{"compound": "CdMg3STe3", "space_group": "R3m", "method": "DFT-PBEsol", "electron effective mass [electron masses]": 0.17}
{"compound": "GaNbO4", "space_group": "F-43m", "method": "DFT-PBEsol", "remark": "doubtful", "electron effective mass [electron masses]": 0.88}